Calculated properties

[HSE06+D3] C₄H₂₀B₄Cl₂N₂O₆ (P1̄): longest distance from Cl to its first shell of neighbours = 2.162 Å